The reaction Si-CH3 + H2S → Si-SH + CH4 of one molecule with one Si-CH3 bond in organosilicate glass (SiCOH) with one methyl group to each Si (modelled as Si22C22O33H66) (at one 1.85 Å bond picked for a low product, with the attacked Si bonded to 2 O and 2 C, and the leaving C to 3 H and 1 Si at angles of 111°, 111° and 112° to the bond, with the molecule beside it, before it reacts) was studied in r²SCAN+rVV10 (remark: the glass is a bond-switching model), where its distance from the attacked Si to the leaving C equals 1.85 Å, its distance from the attacked Si to the molecule's S equals 4.94 Å, its distance from the molecule's S to the transferred H equals 1.34 Å and its distance from the leaving C to the transferred H equals 5.01 Å.

Within r²SCAN+rVV10, the reaction Si-C + HCl → Si-Cl + H-C of one molecule with one Si-C bond in amorphous silicon oxycarbide with 9% C and no H (modelled as Si42C10O64) (at one 1.97 Å bond picked for a low transition state, with the attacked Si bonded to 2 O and 2 C, and the leaving C to 4 Si at angles of 84°, 104° and 129° to the bond, in the product) (remark: the glass is a bond-switching model) is found to have a distance from the attacked Si to the leaving C of 3.13 Å, a distance from the attacked Si to the molecule's Cl of 2.15 Å, a distance from the molecule's Cl to the transferred H of 2.02 Å and a distance from the leaving C to the transferred H of 1.10 Å.